DFT results

According to ωB97M-V/SMD//B3LYP-D4, the first activated complex in the rupture of the Si–O linkage of Si(OH)F2-OSiH3 (cluster representing SiO2) by H2O with the participation of H2SO4 in the aqueous phase (3 further explicit waters, etchant at 1 mol/L, its parts already together, associative path; at this point: Si-O forms) has a Wiberg bond index of the Si–O bond to the leaving group of 0.69, an intrinsic atomic orbital (IAO) charge on the Si center of 2.01 e, an IAO atomic charge on the departing O atom of -1.01 e and a Wiberg bond index of the forming Si–O bond of 0.23.

According to transition-state theory on r²SCAN+rVV10, (ethylcyclopentadienyl)(pyrrolyl)ruthenium adsorbed on a full inhibitor layer of acetic acid (bound by AcOH + OH* → C2H3O2* + H2O; 3.4 per nm²) on a-SiO2 (4.1 OH/nm²) (cell footprint 1.45 nm², gas pressure set to 10 Pa) (remark: not checked against measurements; one patch of a glass that a learned potential made; the slab has a lower form; with estimated vibrations) has a log10 of the fractional coverage of physisorbed or chemisorbed intact molecules in equilibrium with the gas at 250 °C, not counting reactions of -7.6.